Simulation summary

| crystal | symmetry | system | method | remark | result | measured |
|---|---|---|---|---|---|---|
| WN | P6_3mc, #186 | - | r²SCAN | - | electronic DOS in a window of about ±0.4 eV centered on the Fermi energy 0.355 states/eV per atom | - |
| Ni2CuAl | P3m1, #156 | using the Ni2CuSn cell parameters | revPBE | - | electronic DOS in a window of about ±0.4 eV centered on the Fermi energy 0.733 states/eV per atom | - |
| Ni2AlO4 | Fd-3m | - | PBE | doubtful | electronic DOS in a window of about ±0.4 eV centered on the Fermi energy 0.499 states/eV per atom; spin polarization around the Fermi energy 77.36 % | - |
| Au5AgSn6 | P-3m1, #164 | - | vdW-DF | - | electronic DOS in a window of about ±0.4 eV centered on the Fermi energy 0.395 states/eV per atom | - |
| Hf2SSeTe2 | P3m1, #156 | P3m1-type order, 30% pairs of dissimilar atoms | optB88-vdW | - | electronic DOS in a window of about ±0.4 eV centered on the Fermi energy 0.227 states/eV per atom | - |
| Nb2SSe3 | P-6m2 | +1.5% biaxial strain in the (0001) plane, other dimensions held | PBE+D3(BJ) | doubtful | electronic DOS in a window of about ±0.4 eV centered on the Fermi energy 0.718 states/eV per atom | - |
| YCo4B | P6/mmm, #191 | NSP calculation | WC | - | electronic DOS in a window of about ±0.4 eV centered on the Fermi energy 1.427 states/eV per atom; E − E(FM start) 45.10 meV per Co atom | - |
| MnAu | C2/m | -1.5% biaxial strain in the (100) plane, other dimensions held | PBE | - | electronic DOS in a window of about ±0.4 eV centered on the Fermi energy 0.767 states/eV per atom; largest local magnetic moment (spin contribution) 3.558 μ_B | unstrained MnAu (CsCl type, tetragonally distorted at room temperature, P4/mmm): ordered moment = 4.6 μB (for Mn, extrapolated to 0 K) |